- Sb on Ni's site in amorphous Zr61Ni39, mean over sites: PBEsol on r2SCAN geometries (remark: not checked against measurements; a learned potential made the glass; some hops end in hardly any well; only 2 sites gave a value; sites were chosen for an easy hop of the host's atom) jump barrier into an adjacent nickel vacancy 0.11 eV
- Ru on Ni's site in amorphous Ni55W45, mean over sites: r2SCAN (remark: not checked against measurements; a learned potential made the glass; only 2 sites gave a value; sites were chosen for an easy hop of the host's atom) jump barrier into an adjacent nickel vacancy 0.22 eV
- Al at an Ni site in a-Ni55W45, average over sites: r2SCAN (remark: not checked against measurements; a learned potential made the glass; only 1 site gave a value; sites were chosen for an easy hop of the host's atom) jump barrier into an adjacent nickel vacancy 0.09 eV